Computed values

| Crystal | Space group | Functional | Result |
|---|---|---|---|
| orthorhombic Sr$_2$TeSe$_5$ | Cmm2, #35 | HSE06 | mass per unit volume 5.375 g cm⁻³; average distance from each atom to its closest neighbor 2.676 angstrom; a 10.26 angstrom; unit-cell edge length b 10.37 angstrom; length of lattice vector c 4.052 angstrom; avg. NN distance (Te) 2.559 angstrom |
| trigonal Nb$_4$RuRhAl$_6$ | P$\bar{3}$m1, #164 | r²SCAN | mass per unit volume 6.616 g cm⁻³; average distance from each atom to its closest neighbor 2.601 angstrom; a 5.194 angstrom; length of lattice vector c 7.924 angstrom; mean nearest-neighbour (NN) distance of rhodium for a coordination number of 6 2.489 angstrom; mean nearest-neighbour (NN) distance of ruthenium for a coordination number of 6 2.505 angstrom |
| Y4As2PSb | Cmmm | r²SCAN | mass per unit volume 5.365 g cm⁻³; average distance from each atom to its closest neighbor 2.899 angstrom; a 8.348 angstrom; unit-cell edge length b 11.77 angstrom; length of lattice vector c 4.146 angstrom; mean nearest-neighbour (NN) distance of arsenic for a coordination number of 6 2.944 angstrom |
| triclinic Hf$_4$Zr$_2$S$_3$ | P$\bar{1}$, #2 | r²SCAN | mass per unit volume 9.326 g cm⁻³; average distance from each atom to its closest neighbor 2.585 angstrom; a 5.993 angstrom; unit-cell edge length b 5.993 angstrom; length of lattice vector c 6.651 angstrom; mean nearest-neighbour (NN) distance of zirconium for a coordination number of 3 2.599 angstrom |
| orthorhombic FeCu$_2$Pt$_2$Pd$_4$ | Imm2, #44 | r²SCAN | mass per unit volume 13.04 g cm⁻³; average distance from each atom to its closest neighbor 2.628 angstrom; a 3.866 angstrom; unit-cell edge length b 8.159 angstrom; length of lattice vector c 8.061 angstrom; mean nearest-neighbour (NN) distance of platinum for a coordination number of 12 2.706 angstrom |
| monoclinic Pd$_2$PtNiS$_8$ | C2/m, #12 | HSE06+D3 | mass per unit volume 5.263 g cm⁻³; average distance from each atom to its closest neighbor 2.295 angstrom; a 11.81 angstrom; unit-cell edge length b 6.881 angstrom; length of lattice vector c 6.818 angstrom; lattice parameter β (conventional cell) 124.5 ° |
| Ag10Zn2AsP | I4/mmm | r²SCAN | mass per unit volume 8.724 g cm⁻³; average distance from each atom to its closest neighbor 2.677 angstrom; a 6.137 angstrom; length of lattice vector c 13.30 angstrom; mean nearest-neighbour (NN) distance of phosphorus for a coordination number of 8 2.615 angstrom; mean nearest-neighbour (NN) distance of arsenic for a coordination number of 8 2.694 angstrom |
| Zr3VO | Cmcm | r²SCAN | mass per unit volume 6.543 g cm⁻³; average distance from each atom to its closest neighbor 2.415 angstrom; a 3.301 angstrom; unit-cell edge length b 11.74 angstrom; length of lattice vector c 8.919 angstrom; mean nearest-neighbour (NN) distance of vanadium for a coordination number of 6 2.845 angstrom |